Calculations on trigonal magnesium zinc oxide Mg2ZnO3 (#164) (-1% strain applied along the [0001] axis) with DFT-LDA yield an energy relative to the unstrained structure of 0.896 meV per atom and a σ (uniaxial, tension positive) of -3.073 GPa. Calculations on tetragonal Ru-Al compound RuAl2 (#139) (+1% strain applied along the [100] axis) with GGA-PBE yield an energy relative to the unstrained structure of 0.966 meV per atom and a σ (uniaxial, tension positive) of 2.249 GPa. With r²SCAN, we obtain for a sheet of C (+1% biaxial strain in its plane) an energy relative to the unstrained structure of 6.876 meV per atom and a mean in-plane 2D stress (positive = tensile) of 4.115 N/m. Calculations on orthorhombic Ti2CN (#59) (+1.6% strain applied along the [010] axis) with GFN1-xTB (tight binding) yield an energy relative to the unstrained structure of 2.545 meV per atom and a σ (uniaxial, tension positive) of 4.908 GPa. Calculations on tetragonal Bi2O2Se (#139) (+1.6% (001) biaxial strain) with MACE-MPA-0 (machine-learned potential) yield an energy relative to the unstrained structure of 5.464 meV per atom and a half-trace of the in-plane stress tensor (compression negative) of 2.829 GPa. Calculations on monoclinic Ge8Si7C (#8) (-1.6% strain applied along the [001] axis) with GFN1-xTB (tight binding) yield an energy relative to the unstrained structure of 1.931 meV per atom and a σ (uniaxial, tension positive) of -1.760 GPa. With r²SCAN, we obtain for open-framework Si (Si24) (-2.25% (001) biaxial strain) an energy relative to the unstrained structure of 14.61 meV per atom and a half-trace of the in-plane stress tensor (compression negative) of -4.876 GPa. Calculations on Li3NbS4 (P-43m) (+2.25% biaxial strain in the (001) plane) with GGA-PBE yield an energy relative to the unstrained structure of 2.626 meV per atom and a half-trace of the in-plane stress tensor (compression negative) of 0.616 GPa.